Calculations on Ru3P2 [P-3m1] with TPSS yield an electronic DOS in a window of about ±0.4 eV centered on the Fermi energy of 0.560 states/eV per atom. Calculations on the (010) surface of Cr3C [Pnma] (9.9 Å film) with GGA-PBEsol yield a specific surface energy of 3.8 J m-2. With r²SCAN, we obtain for monoclinic Ni2Co3O8 [C2/m, monoclinic] an electronic DOS in a window of about ±0.4 eV centered on the Fermi energy of 0.423 states/eV per atom, a spin polarization P close to the Fermi level of 14.13 % and a largest on-site spin moment of 1.434 μB. Calculations on tetragonal nickel(III) phosphate [I41md, tetragonal] with PET-OMat-S (machine-learned potential) yield a maximum zone-centre vibrational frequency of the computational cell of 872.7 cm-1. Calculations on the monoclinic GaAgOS(001) surface [P21/c, monoclinic] (5.8 Å slab) with r²SCAN yield an ionisation energy of 6.3 eV. With HISS, we obtain for the orthorhombic indium(II) bromide(001) surface [Pnna, orthorhombic] (15.5 Å slab) an ionisation energy of 7.5 eV. Calculations on a neutral vacancy on the N sublattice (V_{N}) (next to 2 Ga and 2 In) in orthorhombic GaIn2N3 [C2221, orthorhombic] (periodic cell with 24 atoms) with GGA-PBEsol yield a computed largest energy gap near the Fermi level of 0.916 eV and a computed occupied-unoccupied gap of 0.000 eV. With r²SCAN, we obtain for tetragonal GdKTe4 [P4/nbm, tetragonal] a largest on-site spin moment of 7.095 μB. With r²SCAN, we obtain for a neutral vacancy on the La sublattice (V_{La}) in tetragonal BiAgLa2 [P4/mmm, tetragonal] (periodic cell with 32 atoms) an electronic DOS in a window of about ±0.4 eV centered on the Fermi energy of 0.799 states/eV per atom. With MACE-MPA-0 (machine-learned potential), we obtain for the tetragonal RhTi2Si2(100) surface [P4/mbm, tetragonal] (12.2 Å slab) a specific surface energy of 2.1 J m-2. With r2SCAN+SOC, we obtain for the neutral H interstitial (H_{i}) in hexagonal Al3N2As [P63mc, hexagonal] (periodic cell with 48 atoms) an electronic DOS in a window of about ±0.4 eV centered on the Fermi energy of 0.065 states/eV per atom. Calculations on the tetragonal CuPdHf(110) surface [I4mm, tetragonal] (11.9 Å slab) with BLYP yield a computed energy band gap of 0.0 eV. With GGA-PBEsol, we obtain for cubic V3Te [Pm-3n, cubic] a Poisson's ratio νH in the Hill approximation of 0.264, a polycrystalline longitudinal sound velocity of 6.462 km/s, a transverse sound velocity vt of the polycrystalline aggregate of 3.657 km/s and a θD from the mean sound velocity of 499.1 K. With PET-OMat-S (machine-learned potential), we obtain for the tetragonal CuNi3Fe2(110) surface [P4/mmm, tetragonal] (3.5 Å slab) a specific surface energy of 2.3 J m-2. Calculations on a substitutional Zn impurity at the In site (Zn_{In}) in tetragonal InLa4Te3 [I4/mmm, tetragonal] (sublattice concentration 1/4) with r²SCAN yield an electronic DOS in a window of about ±0.4 eV centered on the Fermi energy of 0.508 states/eV per atom. Calculations on monoclinic VNbC [C2/m, monoclinic] with HSE yield a computed energy band gap of 0.0 eV.